Simulation summary

According to DFT-PBEsol, NaTaS3 (space group Pnma) (at 3 GPa) has a mean atomic volume of 19.1 Å³/atom.